crystal & system & functional & remark & result \\
\hline
bare β-Si3N4(0001) & F atom (in F4W; bonded to W; one of 3 alike) of reacted WF6 (split into F4W (on N and Si) and 2 × F (on Si)), coverage 0.67 per nm² & r2SCAN ΔSCF on r2SCAN+rVV10 geometries & not checked against measurements; the surface is metastable, as it has a lower form; other products may be lower; less sure, as electrons probably drifted into a level that the hole pulls down & core-level F 1s binding-energy shift (relative to F bonded to W in gaseous WF6) -1.16 eV; final-state (screening) part of the F 1s shift (relative to F bonded to W in gaseous WF6) -1.59 eV \\
unsupported w-AlN(11-20) film (P6_3mc, 10 cation layers) & with 1 NH3 taken up on each face per 27 Å² cell & r2SCAN+rVV10 & not checked against measurements & polar displacement in the film's middle as a share of the bulk's (along the bulk's direction) 100 %; polar displacement of the cations relative to the anions in the film's middle (in-plane magnitude) 0.588 Å; polar displacement of the cations relative to the anions in the film's middle (out-of-plane magnitude) 0.000 Å \\